{"formula": "a single Fe adatom on Ti(0001)", "xc": "GGA-PBEsol", "remark": "the program warned about an electronic state; functionals disagree on its spin", "nearest-neighbour distance to Ti at the preferred adsorption site [Å]": 2.22, "perpendicular height over the clean surface's highest atom, in the most favorable site [Å]": 1.44, "magnitude of the adatom's Hirshfeld magnetic moment (spin only) at the lowest-energy site [Bohr magnetons]": 0.04}